LuInSe<sub>2</sub> [R-3m] | r2SCAN+rVV10 | energy of formation: -1.44 eV per atom
YInSe2 [R-3m] | r2SCAN+rVV10 | energy of formation: -1.50 eV per atom